MoHg₃O₄ (P2/c, #13) by DFT-HSE06 => theoretical lowest direct bandgap 1.94 eV, theoretical energy gap including spin-orbit interaction 1.57 eV
NbHfBa₂O₆ (Fm3̄m, #225), (210) surface plane by DFT-PBEsol => γ_surf 1.38 J/m2
NiGa (P6/mmm) by DFT-r2SCAN => calculated density 7.68 g/cm3, energy above the convex hull of competing phases -5 meV atom⁻¹, crystal binding energy relative to isolated atoms 4.14 eV per atom, density of states at the Fermi level 0.37 per eV per atom
Ag5In12Sn (I422) by DFT-r2SCAN => volume 23.3 Å³ per atom
ZnK₂Te₂ (Ibam, #72) by r2SCAN+rVV10 => K0 21 GPa
Sc₂S₃ (P6₃/m, #176) by DFT-r2SCAN => K0 49 GPa
Th3RuAsO5 (P4/nmm), (103) surface by DFT-r2SCAN => work function Φ 3.00 eV
MgAg₂SiTe₄ (I4̄, #82) by DFT-r2SCAN => shear modulus μ 14 GPa, E 38 GPa